LuLaCrGa6 (space group F-43m); LDA; mean density of states in a window of roughly ±0.2 eV centred on E_F 0.462 states/eV per atom; degree of spin polarisation around E_F 34.94 %; maximum atom-resolved spin moment 2.386 μB
Au3AgIn (space group P3m1, #156), +2% biaxial strain in (0001), no Poisson relaxation; LAK; mean density of states in a window of roughly ±0.2 eV centred on E_F 0.302 states/eV per atom
CuCrWS4 (space group P2/m); PBEsol; mean density of states in a window of roughly ±0.2 eV centred on E_F 0.360 states/eV per atom; degree of spin polarisation around E_F -18.08 %; maximum atom-resolved spin moment 2.094 μB
BaSrGa4 (space group Pmmm, #47); rSCAN; mean density of states in a window of roughly ±0.2 eV centred on E_F 0.430 states/eV per atom
Cd4S3Se (space group R-3m, #166), at a pressure of 1.5 GPa; PBEsol (remark: doubtful); mean density of states in a window of roughly ±0.2 eV centred on E_F 0.097 states/eV per atom
Pt; revTPSS; mean density of states in a window of roughly ±0.2 eV centred on E_F 1.764 states/eV per atom; ⟨v_F⟩ 4.288 10⁵ m/s; Hill shear modulus 67.66 GPa; aggregate Young's modulus Y (VRH) 188.4 GPa; C11 357.3 GPa; C12 257.8 GPa [lab value: shear modulus 60.9 GPa (fcc), Young's modulus 172 GPa (fcc), C11 346.7 GPa (single crystal, 300 K), C12 250.7 GPa (single crystal, 300 K)]
L12 Pt3Zn (space group Pm-3m, #221); r²SCAN; mean density of states in a window of roughly ±0.2 eV centred on E_F 0.840 states/eV per atom; ⟨v_F⟩ 4.606 10⁵ m/s
GaAl2 (space group P-3m1, #164), under uniaxial strain of -1.5% in the [0001] direction; PBEsol+SOC; mean density of states in a window of roughly ±0.2 eV centred on E_F 0.397 states/eV per atom; ⟨v_F⟩ 14.16 10⁵ m/s
TiN, (110) plane strained biaxially by +1.5%; PBEsol; mean density of states in a window of roughly ±0.2 eV centred on E_F 0.402 states/eV per atom; ⟨v_F⟩ 7.292 10⁵ m/s
hexagonal Pd2Ge (space group P-62m, #189), +4.5% biaxial strain in (10-10), no Poisson relaxation; WC; mean density of states in a window of roughly ±0.2 eV centred on E_F 0.263 states/eV per atom
FeNiB2 (space group Pmn21, #31); PBEsol (remark: doubtful); mean density of states in a window of roughly ±0.2 eV centred on E_F 0.286 states/eV per atom
Hf2TiVN4 (space group Cmmm, #65), (001) plane strained biaxially by +2%; LDA; mean density of states in a window of roughly ±0.2 eV centred on E_F 0.452 states/eV per atom; degree of spin polarisation around E_F -6.55 %; maximum atom-resolved spin moment 0.950 μB
Ta4Ru2N3 (space group C2/m), on the lattice of Ta4Nb2N3; LDA (VWN); mean density of states in a window of roughly ±0.2 eV centred on E_F 0.662 states/eV per atom
ThCr2Si2-type BaFe2As2, (001) plane strained biaxially by +2.4%; LDA; mean density of states in a window of roughly ±0.2 eV centred on E_F 0.550 states/eV per atom
AgIn3 (space group I4/mmm, #139); optB88-vdW; mean density of states in a window of roughly ±0.2 eV centred on E_F 0.425 states/eV per atom; ⟨v_F⟩ 12.49 10⁵ m/s
Ti2Ta2NbRu5 (space group P4/mmm); r²SCAN; mean density of states in a window of roughly ±0.2 eV centred on E_F 0.559 states/eV per atom
MnNiSSe (space group Pmc21, #26); RPBE; mean density of states in a window of roughly ±0.2 eV centred on E_F 0.398 states/eV per atom; degree of spin polarisation around E_F 84.76 %; maximum atom-resolved spin moment 3.367 μB
layered LiNiO2 (space group R-3m, #166), (0001) plane strained biaxially by -0.8%; PBEsol; mean density of states in a window of roughly ±0.2 eV centred on E_F 0.591 states/eV per atom; ⟨v_F⟩ 1.685 10⁵ m/s; degree of spin polarisation around E_F 99.90 %; maximum atom-resolved spin moment 0.736 μB; E(ε) − E(0) 1.297 meV/atom; ⟨σ_∥⟩ (tension positive) -2.790 GPa
SnMoS2Se2 (space group P3m1, #156); revPBE (remark: doubtful); mean density of states in a window of roughly ±0.2 eV centred on E_F 0.236 states/eV per atom
La6PbSn (space group P4/mmm); PBEsol; mean density of states in a window of roughly ±0.2 eV centred on E_F 1.395 states/eV per atom
AlB3N2P2 (space group P3m1, #156), (0001) plane strained biaxially by -1.2%; r2SCAN+D3(BJ); mean density of states in a window of roughly ±0.2 eV centred on E_F 0.153 states/eV per atom; ⟨σ_∥⟩ (tension positive) -8.033 GPa
CuBiTe2 (space group P-4m2, #115); PBE+D3(BJ); mean density of states in a window of roughly ±0.2 eV centred on E_F 0.078 states/eV per atom
Cu; PW91; mean density of states in a window of roughly ±0.2 eV centred on E_F 0.282 states/eV per atom; ⟨v_F⟩ 11.85 10⁵ m/s
β-Ti3Au (space group Pm-3n, #223), +1.6% biaxial strain in (001), no Poisson relaxation; LDA; mean density of states in a window of roughly ±0.2 eV centred on E_F 1.059 states/eV per atom